Computed values

## Tl2CuBrCl2 (space group Cmmm)
Meep, on r2SCAN with the gap of HSE06 results
wire-grid extinction ratio at 193 nm: 36.1 dB
wire-grid transmittance at 193 nm: 28 %

## Li₇CN₂ (space group P4/mmm)
r2SCAN results
remark: the magnetic order is undecided
largest atomic moment: 0.02 μB
magnetisation: 0.05 T
size of the spin polarisation at Fermi level: 31 %

## Cr₃Al₂Ge₄ (space group C2)
r2SCAN results
shear modulus: 95 GPa
Young's modulus: 214 GPa

## LuBi₃O₆ (space group Pc)
r2SCAN results
bulk modulus: 79 GPa

## LiZn₁₄Pd₄AlO₂₀ (space group P4̄2m)
r2SCAN results
volume: 11.8 Å³ per atom

## Th3P4-type Ti3N4 (space group I-43d)
r2SCAN results
shear modulus: 51 GPa
Young's modulus: 139 GPa

## Nd6YGa (space group P4/mmm)
r2SCAN results
volume: 33.1 Å³ per atom

## ordered In₁.₅Al₀.₅O₃ (space group R3̄)
HSE06 results
calculated band gap: 3.38 eV